* pristine β-Si₃N₄(0001), C atom (in C3H7O; bonded to H, O and 2 C) of reacted AlMe2(OiPr) (split into Al (on N), 2 × CH3 (on Si) and C3H7O (on Si)), adsorbed at an areal density of 0.67/nm²: r2SCAN ΔSCF on r2SCAN+rVV10 geometries (remark: its lab check passed, but had no case like this; the surface is metastable, as it has a lower form; other products may be lower) C 1s BE (vs. E_vac of the adsorbate-free surface, one-point calibration to experiment) 292.22 eV
* an O vacancy with 2 N in place of 2 O beside it near the interface of amorphous Al2O3 on amorphous InGaZnO4, 2.4 Å into the amorphous InGaZnO4 from interface 1: TASK (remark: one site in one model; shallow levels aren't counted; involves a charge at which two N have bonded as N2 or its anion; a nearby site is lower; a lower state of another sort isn't counted; the defect moves or rebonds away from this site; includes a wider rearrangement of the stack) thermodynamically stable charge state with E_F at the valence band maximum of amorphous InGaZnO₄ 6 e